Simulation summary

Crystal	Symmetry	Functional	Result
Li₁₅Lu₁₆AuO₃₂	No. 8	HSE	calculated band gap 5.01 eV
TiVF₈	No. 123	r²SCAN+U	ρ_calc 3.38 g/cm^3; energy above the convex hull of competing phases 29 meV per atom